DFT results

Task: estimate the scalar-relativistic r2SCAN result for an isolated system of one neutral phosphorus atom and one neutral ruthenium atom (lowest electronic state found, spin-unrestricted).
Answer: expectation value of S² (1.1 Å apart) 0.76, expectation value of S² (1.2 Å apart) 0.76, expectation value of S² (1.3 Å apart) 0.76, expectation value of S² (1.4 Å apart) 0.76, expectation value of S² (1.5 Å apart) 0.76 and expectation value of S² (1.6 Å apart) 0.76

Task: estimate the scalar-relativistic r2SCAN result for an isolated system of one neutral boron atom and one neutral tin atom (lowest electronic state found, spin-unrestricted).
Answer: expectation value of S² (0.125 Å apart) 0.75, expectation value of S² (0.15 Å apart) 0.75, expectation value of S² (0.2 Å apart) 0.76, expectation value of S² (0.25 Å apart) 0.76, expectation value of S² (0.3 Å apart) 0.75 and expectation value of S² (0.35 Å apart) 0.75

Q: What does scalar-relativistic r2SCAN give for an isolated system of one neutral scandium atom and one neutral titanium atom (lowest electronic state found, spin-unrestricted)?
A: The expectation value of S² (0.2 Å apart) is 0.75, the expectation value of S² (0.25 Å apart) is 0.78, the expectation value of S² (0.3 Å apart) is 0.77, the expectation value of S² (0.35 Å apart) is 0.78, the expectation value of S² (0.4 Å apart) is 0.75 and the expectation value of S² (0.45 Å apart) is 0.75.

Q: What does scalar-relativistic r2SCAN give for an isolated system of one neutral zirconium atom and one neutral iodine atom (lowest electronic state found, spin-unrestricted)?
A: The expectation value of S² (2.4 Å apart) is 3.76.

Q: What does scalar-relativistic r2SCAN give for an isolated system of one neutral calcium atom and one neutral bromine atom (lowest electronic state found, spin-unrestricted)?
A: The expectation value of S² (0.6 Å apart) is 0.75, the expectation value of S² (0.7 Å apart) is 0.75, the expectation value of S² (0.8 Å apart) is 0.75, the expectation value of S² (0.9 Å apart) is 0.75, the expectation value of S² (1 Å apart) is 3.75 and the expectation value of S² (1.1 Å apart) is 3.75.

Q: What does scalar-relativistic r2SCAN give for an isolated system of one neutral titanium atom and one neutral silver atom (lowest electronic state found, spin-unrestricted)?
A: The expectation value of S² (1.2 Å apart) is 3.78, the expectation value of S² (1.3 Å apart) is 3.79, the expectation value of S² (1.4 Å apart) is 3.76, the expectation value of S² (1.5 Å apart) is 3.76, the expectation value of S² (1.6 Å apart) is 3.76 and the expectation value of S² (1.8 Å apart) is 3.76.

Q: What does scalar-relativistic r2SCAN give for an isolated system of one neutral calcium atom and one neutral zinc atom (lowest electronic state found, spin-unrestricted)?
A: The expectation value of S² (0.2 Å apart) is 6.01, the expectation value of S² (0.25 Å apart) is 2.01, the expectation value of S² (0.3 Å apart) is 2.01, the expectation value of S² (0.35 Å apart) is 0.00, the expectation value of S² (0.4 Å apart) is 0.00 and the expectation value of S² (0.45 Å apart) is 0.00.

Q: What does scalar-relativistic r2SCAN give for an isolated pair of neutral K and As atoms (lowest electronic state found, spin-unrestricted)?
A: The expectation value of S² (0.5 Å apart) is 6.01, the expectation value of S² (0.6 Å apart) is 6.01, the expectation value of S² (0.7 Å apart) is 6.01, the expectation value of S² (0.8 Å apart) is 2.01, the expectation value of S² (0.9 Å apart) is 0.00 and the expectation value of S² (1 Å apart) is 0.00.

Q: What does scalar-relativistic r2SCAN give for an isolated pair of neutral V and Pb atoms (lowest electronic state found, spin-unrestricted)?
A: The expectation value of S² (2.2 Å apart) is 4.74 and the expectation value of S² (2.4 Å apart) is 8.79.

Task: estimate the scalar-relativistic r2SCAN result for an isolated pair of neutral He and Xe atoms (lowest electronic state found, spin-unrestricted).
Answer: expectation value of S² (0.8 Å apart) 0.00, expectation value of S² (0.9 Å apart) 0.00, expectation value of S² (1 Å apart) 0.00, expectation value of S² (1.1 Å apart) 0.00, expectation value of S² (1.2 Å apart) 0.00 and expectation value of S² (1.3 Å apart) 0.00

Task: estimate the scalar-relativistic r2SCAN result for an isolated system of one neutral phosphorus atom and one neutral nickel atom (lowest electronic state found, spin-unrestricted).
Answer: expectation value of S² (0.5 Å apart) 0.76, expectation value of S² (0.6 Å apart) 0.76, expectation value of S² (0.7 Å apart) 0.77, expectation value of S² (0.8 Å apart) 3.76, expectation value of S² (0.9 Å apart) 3.76 and expectation value of S² (1 Å apart) 3.76

Task: estimate the scalar-relativistic r2SCAN result for an isolated pair of neutral O and Ir atoms (lowest electronic state found, spin-unrestricted).
Answer: expectation value of S² (0.2 Å apart) 0.76, expectation value of S² (0.25 Å apart) 0.76, expectation value of S² (0.3 Å apart) 0.76, expectation value of S² (0.35 Å apart) 3.75, expectation value of S² (0.4 Å apart) 3.76 and expectation value of S² (0.45 Å apart) 3.76